Calculated properties

isolated Ru atom on W(110) with a (2×1) O superstructure (1/2 ML, triply coordinated hollow sites)
functional: transition-state theory on r2SCAN+rVV10
remark: this method missed its lab check on barriers; the adatom is metastable, as it's lower once it enters or rearranges the surface
adatom hop rate per path along the easy diffusion direction at 25 °C: 1.9e-06 s⁻¹
adatom hop rate per path along the easy diffusion direction at 100 °C: 0.0092 s⁻¹
adatom hop rate per path along the easy diffusion direction at 250 °C: 150 s⁻¹
adatom hop rate per path along the easy diffusion direction at 400 °C: 32000 s⁻¹

single Cu adatom on 1 ML pseudomorphic Re/Ru(0001)
functional: transition-state theory on PBEsol with r2SCAN+rVV10's prefactor
remark: not checked against measurements; the added element's arrangement is assumed
adatom hop rate per path along the easy diffusion direction at 25 °C: 8.7e+09 s⁻¹
adatom hop rate per path along the easy diffusion direction at 100 °C: 2.6e+10 s⁻¹
adatom hop rate per path along the easy diffusion direction at 250 °C: 9e+10 s⁻¹

single adsorbed Mo atom on Mo(110) surface-alloyed with Cr to 25% of the top layer
functional: transition-state theory on RPBE with PBEsol's prefactor
remark: not checked against measurements; the added element's arrangement is assumed
adatom hop rate per path along the easy diffusion direction at 25 °C: 0.00012 s⁻¹
adatom hop rate per path along the easy diffusion direction at 100 °C: 0.22 s⁻¹
adatom hop rate per path along the easy diffusion direction at 250 °C: 1100 s⁻¹
adatom hop rate per path along the easy diffusion direction at 400 °C: 130000 s⁻¹

single copper adatom on Cu(111) under a 3% biaxial tensile strain
functional: transition-state theory on RPBE with r2SCAN+rVV10's prefactor
remark: not checked against measurements; only a scale, as the barrier is under 3 kT
adatom hop rate per path along the easy diffusion direction at 25 °C: 2.1e+11 s⁻¹
adatom hop rate per path along the easy diffusion direction at 100 °C: 3.3e+11 s⁻¹
adatom hop rate per path along the easy diffusion direction at 250 °C: 5.6e+11 s⁻¹
adatom hop rate per path along the easy diffusion direction at 400 °C: 7.5e+11 s⁻¹

one oxygen atom adsorbed on a graphene sheet
functional: transition-state theory on PBEsol with r2SCAN+rVV10's prefactor
remark: the same calculation in r2SCAN+rVV10 missed its lab check on barriers
adatom hop rate per path along the easy diffusion direction at 25 °C: 0.052 s⁻¹
adatom hop rate per path along the easy diffusion direction at 100 °C: 52 s⁻¹
adatom hop rate per path along the easy diffusion direction at 250 °C: 140000 s⁻¹
adatom hop rate per path along the easy diffusion direction at 400 °C: 1.1e+07 s⁻¹

single adsorbed Ir atom on Ir(111) surface-alloyed with Ni to 25% of the top layer
functional: transition-state theory on PBEsol
remark: not checked against measurements; the added element's arrangement is assumed
adatom hop rate per path along the easy diffusion direction at 25 °C: 1.3 s⁻¹
adatom hop rate per path along the easy diffusion direction at 100 °C: 400 s⁻¹
adatom hop rate per path along the easy diffusion direction at 250 °C: 270000 s⁻¹
adatom hop rate per path along the easy diffusion direction at 400 °C: 1e+07 s⁻¹

single Ru atom adsorbed on clean GaN(101̄0)
functional: transition-state theory on r2SCAN+rVV10
remark: this method missed its lab check on barriers
adatom hop rate per path along the easy diffusion direction at 25 °C: 1.6e+09 s⁻¹
adatom hop rate per path along the easy diffusion direction at 100 °C: 6.4e+09 s⁻¹
adatom hop rate per path along the easy diffusion direction at 250 °C: 3.2e+10 s⁻¹
adatom hop rate per path along the easy diffusion direction at 400 °C: 7.7e+10 s⁻¹

O adatom on Ta(110)
functional: transition-state theory on RPBE with r2SCAN+rVV10's prefactor
remark: the same calculation in r2SCAN+rVV10 missed its lab check on barriers
adatom hop rate per path along the easy diffusion direction at 25 °C: 180000 s⁻¹
adatom hop rate per path along the easy diffusion direction at 100 °C: 6e+06 s⁻¹
adatom hop rate per path along the easy diffusion direction at 250 °C: 3.4e+08 s⁻¹
adatom hop rate per path along the easy diffusion direction at 400 °C: 3.1e+09 s⁻¹

single adatom of Pb on a one-layer-thick MoS₂ sheet
functional: transition-state theory on PBEsol
remark: the same calculation in r2SCAN+rVV10 missed its lab check on barriers; the prefactor is assumed, and may be tenfold off; only a scale, as the barrier is under 3 kT
adatom hop rate per path along the easy diffusion direction at 100 °C: 5.7e+11 s⁻¹
adatom hop rate per path along the easy diffusion direction at 250 °C: 1.7e+12 s⁻¹
adatom hop rate per path along the easy diffusion direction at 400 °C: 3.3e+12 s⁻¹

single Ru adatom on 1 ML pseudomorphic Ir/Rh(111)
functional: transition-state theory on PBEsol
remark: not checked against measurements; functionals disagree on its spin; the added element's arrangement is assumed
adatom hop rate per path along the easy diffusion direction at 25 °C: 1.2e+07 s⁻¹
adatom hop rate per path along the easy diffusion direction at 100 °C: 1.5e+08 s⁻¹
adatom hop rate per path along the easy diffusion direction at 250 °C: 2.7e+09 s⁻¹
adatom hop rate per path along the easy diffusion direction at 400 °C: 1.3e+10 s⁻¹

a single Cl adatom on bare NiSi(010), in the setting Pnma, whose b is the shortest axis
functional: transition-state theory on r2SCAN+rVV10
remark: this method missed its lab check on barriers; probably depends on the cell's size; the thin slab distorts; the surface is metastable, as it has a lower form
adatom hop rate per path along the easy diffusion direction at 25 °C: 32000 s⁻¹
adatom hop rate per path along the easy diffusion direction at 100 °C: 1.3e+06 s⁻¹
adatom hop rate per path along the easy diffusion direction at 250 °C: 8.8e+07 s⁻¹
adatom hop rate per path along the easy diffusion direction at 400 °C: 9.1e+08 s⁻¹

single Ti atom adsorbed on clean TiC(100)
functional: transition-state theory on rev-vdW-DF2 with r2SCAN+rVV10's prefactor
remark: the same calculation in r2SCAN+rVV10 missed its lab check on barriers
adatom hop rate per path along the easy diffusion direction at 25 °C: 180000 s⁻¹
adatom hop rate per path along the easy diffusion direction at 100 °C: 6.1e+06 s⁻¹
adatom hop rate per path along the easy diffusion direction at 250 °C: 3.5e+08 s⁻¹
adatom hop rate per path along the easy diffusion direction at 400 °C: 3.2e+09 s⁻¹